Calculated properties

When the neutral S vacancy (V(S)) (site 3 of 3) in Pb8S5SeTe2 (No. 10) (32 atoms/cell) is calculated with r²SCAN, the mean outward shift of the defect site's first shell of neighbours is -0.083 Å and the largest shift of a host atom is 0.468 Å.

We ran r²SCAN on the neutral Si vacancy (V(Si)) (site 1 of 2) in SnGe11Si2 (No. 8) (42 atoms/cell) and found that its mean outward shift of the defect site's first shell of neighbours is -0.210 Å and its largest shift of a host atom is 0.498 Å.

We ran r²SCAN on the neutral C vacancy (V(C)) (next to 1 Mo and 3 Si) in Ti2Si2MoC5 (No. 160) (40 atoms/cell) and found that its mean outward shift of the defect site's first shell of neighbours is -0.136 Å and its largest shift of a host atom is 0.423 Å.

When the neutral Ga vacancy (V(Ga)) (site 2 of 3) in Ga3Al2BAs6 (No. 5) (72 atoms/cell) is calculated with r²SCAN, the mean outward shift of the defect site's first shell of neighbours is -0.188 Å and the largest shift of a host atom is 0.272 Å.

When the neutral Sc vacancy (V(Sc)) (site 1 of 2) in Sc2PBi (No. 160) (28 atoms/cell) is calculated with r²SCAN, the mean outward shift of the defect site's first shell of neighbours is 0.044 Å and the largest shift of a host atom is 0.150 Å.

When a neutral Te antisite on the Sc site (Te(Sc)) in Sc2SbTe (No. 166) (28 atoms/cell) is calculated with r²SCAN, the mean outward shift of the defect site's first shell of neighbours is 0.284 Å and the largest shift of a host atom is 0.507 Å.

We ran r²SCAN on a neutral Rb vacancy in Rb2MgCdF6 (P4/mmm) (40-atom cell) and found that its mean outward shift of the defect site's first shell of neighbours is 0.101 Å and its largest shift of a host atom is 0.114 Å.

When the neutral Al vacancy (V(Al)) in MgPt9Al2 (No. 123) (48 atoms/cell) is calculated with r²SCAN, the mean outward shift of the defect site's first shell of neighbours is -0.012 Å and the largest shift of a host atom is 0.056 Å.

We ran HSE06 on the neutral Se vacancy (V(Se)) (site 2 of 5) in Cd8S2Se5Te (No. 8) (32 atoms/cell) and found that its mean outward shift of the defect site's first shell of neighbours is -0.235 Å and its largest shift of a host atom is 0.794 Å.

When the neutral Au vacancy (V(Au)) in Ni2AuGa (No. 123) (32 atoms/cell) is calculated with r²SCAN, the mean outward shift of the defect site's first shell of neighbours is -0.090 Å and the largest shift of a host atom is 0.122 Å.

We ran r²SCAN on the neutral Ba vacancy (V(Ba)) (next to 10 Ba and 2 La) in Ba8La (No. 139) (27 atoms/cell) and found that its mean outward shift of the defect site's first shell of neighbours is -0.086 Å and its largest shift of a host atom is 0.708 Å.

We ran r²SCAN on a neutral Ti vacancy in TiGeO4 (Pmc21) (24-atom cell) and found that its mean outward shift of the defect site's first shell of neighbours is -0.122 Å and its largest shift of a host atom is 1.424 Å.